RPBE run on ZrCoP (Pnma), (210) slab finished: adsorption energy of CH3 by RPBE = 0.75 eV, adsorption energy of C by RPBE = 2.16 eV, adsorption energy of C less that of CH3 by RPBE = 1.41 eV
RPBE run on TmPt2Sn (P63/mmc), (10-12) slab finished: adsorption energy of CH3 by RPBE = 0.76 eV, adsorption energy of C by RPBE = 3.10 eV, adsorption energy of C less that of CH3 by RPBE = 2.34 eV
RPBE run on ThRu2SiC (Cmcm), (100) slab finished: adsorption energy of CH3 by RPBE = 0.28 eV
RPBE run on SmPd2P2 (I4/mmm), (103) slab finished: adsorption energy of CH3 by RPBE = 0.89 eV, adsorption energy of C by RPBE = 3.33 eV, adsorption energy of C less that of CH3 by RPBE = 2.44 eV